DFT results

Si2CN4 (space group Aea2), iron dopant on a silicon site by r²SCAN with HSE06 band edges (remark: this method missed its lab check) => most positive thermodynamically stable charge state 1 e, lowest value of q among the stable charge states -2 e
Ge4Se3S (space group P-1), bismuth dopant on a selenium site, chemically ordered alloy, 2i site, 3 Ge neighbors, mean bond length 2.57 Å by hybrid DFT (HSE06) (remark: a charge may not be stable; not checked against measurements) => most positive thermodynamically stable charge state 1 e, lowest value of q among the stable charge states -1 e
rutile GeO2 (space group P42/mnm), Nb on Ge's site by hybrid DFT (HSE06) (remark: a further charge may be stable; this method missed its lab check) => most positive thermodynamically stable charge state 1 e, lowest value of q among the stable charge states 0.00 e
Mg3CdTe4 (space group P-43m), platinum dopant on a magnesium site, ordered alloy by r²SCAN+rVV10 with HSE06 band edges (remark: a charge may not be stable) => most positive thermodynamically stable charge state 2 e, lowest value of q among the stable charge states -2 e